First-principles data

ordered W0.5Mo0.5STe (P-6m2, #187), +4.5% biaxial strain parallel to (0001) | PBE+D3(BJ) | unit-cell parameter a 3.465 Å | length of lattice vector c 12.63 Å | mass per unit volume 7.571 g cm⁻³ | average nearest-neighbor distance 2.601 Å | min. W–1NN distance 2.720 Å | longest W–neighbour distance in the first coordination sphere 2.720 Å
ordered Rb0.5Li0.5NbO3 (R3, #146) | LDA (remark: doubtful: this method may have relaxed the cell to another structure than the given one) | volume per atom 15.4 Å3/atom
Cd3 Pt3 Sn2 (Pm, #6), -3% biaxial strain parallel to (001) | MACE-MPA-0 (machine-learned potential) | volume per atom 20.3 Å3/atom
Al1 B2 N2 P1 (Cm, #8), uniaxial [001] strain of -1.5%, laterally clamped | HSE06@PBE | calculated minimum vertical band gap 2.919 eV